DFT results

r²SCAN predicts that BaAuSn2Ge (I4mm) has an electrons per atom (filled shells, Sn 5p) of 2.8, a band centre from the Fermi level (filled shells, Sn 5p) of -3.23 eV, an electrons per atom (filled shells, Ge 4s) of 1.6, a band centre from the Fermi level (filled shells, Ge 4s) of -8.63 eV, an electrons per atom (filled shells, Ge 4p) of 3.0 and a band centre from the Fermi level (filled shells, Ge 4p) of -3.24 eV. r2SCAN+rVV10 gives intermetallic RhPtBi₄ (P2₁/c, no. 14) an electrons per atom (filled shells, Bi 6p) of 3.1 and a band centre from the Fermi level (filled shells, Bi 6p) of -2.82 eV.